{"compound": "R-Nb₂O₅", "system": "Hf-for-Nb substitution (Hf_Nb), growth conditions most conducive to defect formation", "method": "r²SCAN with HSE06 band edges", "formation energy with Fermi level at valence band top (charge +3) [eV]": -0.81, "formation energy with Fermi level at valence band top (charge +2) [eV]": -1.16, "formation energy with Fermi level at valence band top (charge 0) [eV]": 2.12, "formation energy with Fermi level at valence band top (charge -1) [eV]": 3.17}
{"compound": "Ba₂InNbO₆", "space_group": "Fm3̄m", "system": "vacancy on the Nb sublattice (V_Nb), growth conditions most conducive to defect formation", "method": "r²SCAN with HSE06 band edges", "remark": "further charges may be stable", "formation energy with Fermi level at valence band top (charge +3) [eV]": 1.89, "formation energy with Fermi level at valence band top (charge +2) [eV]": 3.29, "formation energy with Fermi level at valence band top (charge +1) [eV]": 5.11, "formation energy with Fermi level at valence band top (charge 0) [eV]": 6.40, "formation energy with Fermi level at valence band top (charge -1) [eV]": 8.18}
{"compound": "SrLaGaO₄", "space_group": "I4mm", "system": "N-for-O substitution (N_O), 4b position, fractional coordinates 0, 0.5, 0.15, optimal growth conditions for forming the defect", "method": "r²SCAN with HSE06 band edges", "formation energy with Fermi level at valence band top (charge +2) [eV]": -0.41}
{"compound": "Ag₂InGaO₄", "space_group": "P3̄m1", "system": "Mg-for-In substitution (Mg_In), host decomposition products as atomic reservoirs", "method": "r²SCAN with HSE06 band edges", "formation energy with Fermi level at valence band top (charge 0) [eV]": 1.09, "formation energy with Fermi level at valence band top (charge -1) [eV]": 1.23}
{"compound": "Au₃NbTe₄", "space_group": "P4̄3m", "system": "Ba-for-Au substitution (Ba_Au), growth conditions most conducive to defect formation", "method": "r²SCAN+rVV10 with HSE06 band edges", "remark": "further charges may be stable", "formation energy with Fermi level at valence band top (charge -1) [eV]": 3.94}
{"compound": "Sb₂TeSe₂", "space_group": "R3m", "system": "F-for-Se substitution (F_Se), 3a site (0, 0, 0.83), most favorable growth conditions for the defect", "method": "r²SCAN+rVV10 with HSE06 band edges", "formation energy with Fermi level at valence band top (charge -1) [eV]": 1.72}
{"compound": "o-HfO₂", "space_group": "Pca2₁", "system": "Pd-for-Hf substitution (Pd_Hf), growth conditions most conducive to defect formation", "method": "r²SCAN with HSE06 band edges", "formation energy with Fermi level at valence band top (charge +2) [eV]": 1.01, "formation energy with Fermi level at valence band top (charge +1) [eV]": 1.23, "formation energy with Fermi level at valence band top (charge 0) [eV]": 2.05, "formation energy with Fermi level at valence band top (charge -1) [eV]": 4.17, "formation energy with Fermi level at valence band top (charge -2) [eV]": 7.09, "formation energy with Fermi level at valence band top (charge -3) [eV]": 11.00}
{"compound": "MgTi₂O₂(PO₄)₂", "space_group": "P2₁/c", "system": "vanadium-for-Mg substitution, growth conditions most conducive to defect formation", "method": "r²SCAN with HSE06 band edges", "remark": "further charges may be stable", "formation energy with Fermi level at valence band top (charge +3) [eV]": -7.07, "formation energy with Fermi level at valence band top (charge +2) [eV]": -5.94, "formation energy with Fermi level at valence band top (charge +1) [eV]": -3.58, "formation energy with Fermi level at valence band top (charge 0) [eV]": 0.02}
{"compound": "Pb₂ZrTiO₆", "space_group": "R3m", "system": "As-for-O substitution (As_O), 9b position, fractional coordinates 0.18, 0.82, 0.8, optimal growth conditions for forming the defect", "method": "r²SCAN with HSE06 band edges", "remark": "further charges may be stable", "formation energy with Fermi level at valence band top (charge +2) [eV]": 0.69}
{"compound": "BaHgSe₂", "space_group": "Pmc2₁", "system": "Mn-for-Hg substitution (Mn_Hg), 2b position, fractional coordinates 0.5, 0.14, 0.51, optimal growth conditions for forming the defect", "method": "r²SCAN+rVV10 with HSE06 band edges", "formation energy with Fermi level at valence band top (charge +3) [eV]": -0.14, "formation energy with Fermi level at valence band top (charge +2) [eV]": -0.20, "formation energy with Fermi level at valence band top (charge +1) [eV]": -0.12, "formation energy with Fermi level at valence band top (charge 0) [eV]": 0.22}
{"compound": "chalcopyrite CuInS₂", "system": "Mn-for-Cu substitution (Mn_Cu), growth conditions most conducive to defect formation", "method": "r²SCAN with HSE06 band edges", "remark": "further charges may be stable", "formation energy with Fermi level at valence band top (charge +1) [eV]": -0.55}
{"compound": "Ba₂MgMoO₆", "space_group": "Fm3̄m", "system": "F-for-O substitution (F_O), growth conditions most conducive to defect formation", "method": "r²SCAN with HSE06 band edges", "remark": "further charges may be stable", "formation energy with Fermi level at valence band top (charge 0) [eV]": -0.03}
{"compound": "V2O5", "space_group": "Cmcm", "system": "Cl on O's site, site 8f at 0 0.04 0.12, in equilibrium with the phases into which the crystal would decompose", "method": "r²SCAN+rVV10 with HSE06 band edges", "remark": "further charges may be stable", "formation energy with Fermi level at valence band top (charge +1) [eV]": -0.53}
{"compound": "LiNbO3-type ZnTiO₃", "system": "Nb-for-Ti substitution (Nb_Ti), growth conditions most conducive to defect formation", "method": "r²SCAN with HSE06 band edges", "remark": "further charges may be stable", "formation energy with Fermi level at valence band top (charge +1) [eV]": -3.21}
{"compound": "Sr₂BiV₃O₁₁", "space_group": "P1̄", "system": "Pb-for-Bi substitution (Pb_Bi), growth conditions most conducive to defect formation", "method": "r²SCAN with HSE06 band edges", "formation energy with Fermi level at valence band top (charge +1) [eV]": -0.53}
{"compound": "SrY2O4", "space_group": "Cmcm", "system": "Gd on Y's site, in the growth that favours it most", "method": "r²SCAN with HSE06 band edges", "formation energy with Fermi level at valence band top (charge 0) [eV]": 0.04}